We ran HISS+SOC on Ba3SiO (Imma) and found that its mean atomic volume is 30.5 Å3/atom.

When ordered Ta0.25Nb0.75 (Cmcm) is calculated with PBEsol, the bulk resistivity at room temperature is 19.5 uOhm cm.